Calculated properties

* reaction cod* → cyclo[CCH2CH2CHCHCH2CH2CH]* + H* on Ir(211), cod: 1,5-cyclooctadiene: r2SCAN+rVV10//rev-vdW-DF2 (remark: the same calculation in rev-vdW-DF2 missed its lab check) E<sub>TS</sub> − E<sub>IS</sub>, with the adsorbed reactant as initial state 0.38 eV, transition-state energy relative to the gas-phase reactant -3.40 eV
* gaseous Nb(OEt)4, name: tetraethoxoniobium: PBE0-D3(BJ)//ωB97X-D3(BJ) (remark: not checked against measurements) vertical ionization energy 5.96 eV, adiabatic ionization energy (AIE) 4.74 eV, electron affinity (adiabatic) 0.39 eV, anion vertical electron detachment energy (VEDE) 0.90 eV
* clean 2×1-reconstructed Si(001) surface, band of the rock of SiH2 bonded to two Si (mixed with the wag of H bonded to two Si; motion of the slab's own bonds; one mode per cell) at the reacting site after the step Si2H6(g) → Si2H5* + H* (at the two atoms of one dimer (bare Si and bare Si)), cell area 2.4 nm²: DFT (PBEsol) (remark: the product may have lower forms) harmonic frequency 463 cm⁻¹
* InGaZnO4 (R3m) with Ge on 11.1% of the Ga sites (1.4×10²¹ cm⁻³), crystal with Ga and Zn in separate layers, periodic array of neutral dopants, at the undoped r2SCAN lattice, no spin-orbit coupling: DFT (r2SCAN) (remark: not checked against measurements) VBM energy of the doped crystal relative to the pristine VBM, after alignment at the host cores -0.061 eV, valence-band-edge spectral weight after doping 98 %, Ge share of the VB edge 0.1 %, ΔE<sub>C</sub> on doping (host-core aligned) -0.142 eV, fraction of spectral weight preserved at the conduction band edge 98 %, projection of the CBM state onto Ge 3.4 %
* gaseous 2-dimethylaminoethanol (Hdmae), O atom (bonded to H and C), in the isolated-molecule limit: r2SCAN ΔSCF on r2SCAN+rVV10 geometries oxygen 1s ionisation energy referred to the vacuum level and calibrated against one measured line 538.11 eV, O 1s BE shift from O with 2 bonded H neighbors in H<sub>2</sub>O vapor -1.79 eV, initial-state component of the O 1s binding energy shift with respect to O coordinated by 2 H atoms in gaseous H<sub>2</sub>O -0.53 eV, electronic relaxation part of the oxygen 1s XPS shift, referenced to O attached to 2 H in H<sub>2</sub>O vapour -1.26 eV
* gas-phase dissociation Ru(EtCp)(CO) → Ru(CO) + EtCp: PBE0-D3(BJ)//ωB97X-D3(BJ) (remark: not checked against measurements) D_0 3.49 eV
* pristine Ru(0001) surface, reaction SiH2Cl* → SiH2* + Cl* (further dissociation; following SiH2Cl2 → SiH2Cl* + Cl*; the grafted Si is bonded to three Ru of the surface), 1.01 nm² surface cell: transition-state theory on rev-vdW-DF2//r2SCAN+rVV10 (remark: not checked against measurements; a ligand had already left the adsorbed group, unlike in the equation; the starting fragment isn't quite the equation's) log₁₀ of the first-order rate constant for barrier crossing at 100 °C, in s⁻¹ 8.8, log₁₀ of the first-order rate constant for barrier crossing at 200 °C, in s⁻¹ 9.1, log₁₀ of the first-order rate constant for barrier crossing at 300 °C, in s⁻¹ 9.3, log₁₀ of the first-order rate constant for barrier crossing at 400 °C, in s⁻¹ 9.5
* substitutional N at the O site in a-InGaZnO with In:Ga:Zn = 2:1:2, original site bonds O–Ga 1.80 Å, O–Zn 1.96 Å, O–In 2.10 Å, E<sub>F</sub> = E<sub>CBM</sub>, chemical potentials from ½N<sub>2</sub> and ½O<sub>2</sub>: DD-PBE0 (remark: a learned potential made the glass; not checked against measurements, and a related check on crystals missed; one site in one model) formation energy in charge state +1 6.30 eV, formation energy in charge state -1 3.87 eV
* bare Cu(111) surface versus a methylated amorphous SiO<sub>2</sub> surface used to model SiOCH, with 2.8 Si-CH<sub>3</sub> and 1.4 OH per nm², initial uptake of bis(ethylcyclopentadienyl)ruthenium after the inhibitor pivalic acid (100 Pa; a full layer wherever it stays), partial pressure of the precursor: 10 Pa: transition-state theory on rev-vdW-DF2//r2SCAN+rVV10 (no better than guessing on published processes) (remark: this method missed its lab check on sticking probabilities; first steps on ideal surfaces, not a film's selectivity; one patch of a glass that a learned potential made; the slab may have a lower form; this approach missed its lab check on selectivity; uptake on Cu(111) is rough; uptake on SiOCH may be too high) log10 of the uptake selectivity for Cu(111) over SiOCH (ratio of rates) at 250 °C -4.2, log10 of the uptake selectivity for Cu(111) over SiOCH (ratio of rates) at 350 °C -4.1
* Cu cluster with 4 atoms on Co(0001), most stable configuration found, no reaction with the surface: r2SCAN+rVV10 (remark: this method missed its lab check) energy gain per atom on clustering of isolated adatoms (positive if clustering is favorable) 0.29 eV, reaction energy for cluster(N) → cluster(N−1) + isolated adatom, all adsorbed 0.43 eV, formation energy per metal atom (reference: bulk metal) 0.47 eV, energy released per atom on forming the adsorbed cluster from free gas-phase atoms (positive if exothermic) 3.66 eV, E_2 + E_2 − E<sub>N</sub> (adsorbed clusters, N the total number of atoms) 0.70 eV
* a-HfO<sub>2</sub> on a-Al<sub>2</sub>O<sub>3</sub>, Hf atom (bonded to 5 O at 1.99 to 2.12 Å; 2.4 Å from the defect's centre; 0.4 Å into the amorphous HfO2 from the interface) at an O vacancy (charge 0; 1.9 Å into the amorphous Al2O3 from the interface) in a stack: PBEsol ΔSCF on HSE06 geometries (remark: atoms' shifts narrowly missed their lab check; one small model of the interface; the frozen core made Hf's shifts 21% too large in test molecules) ΔE<sub>B</sub>(Hf 4f) referenced to the average line position inside the a-HfO<sub>2</sub> layer without the defect -0.20 eV, initial-state contribution to the Hf 4f core-level shift relative to the mean line position inside defect-free amorphous HfO<sub>2</sub> -0.17 eV, total minus initial-state Hf 4f BE shift, both measured from the mean line inside the amorphous HfO<sub>2</sub> with the defect absent -0.03 eV
* bare C54-TiSi2(001), Si atom (bonded to 2 H and 2 I) of intact adsorbed SiH2I2, coverage 0.64 per nm²: RPBE ΔSCF on r2SCAN+rVV10 geometries (remark: its lab check passed, but had no case like this; the thin slab distorts; the surface is metastable, as it has a lower form; at best metastable, as a reacted form is lower) binding energy of the Si 2p3/2 photoemission line (zero at the Fermi level, calibrated using one measured line) 101.02 eV, Si 2p3/2 chemical shift referenced to the substrate's own Si 2p3/2 line 1.94 eV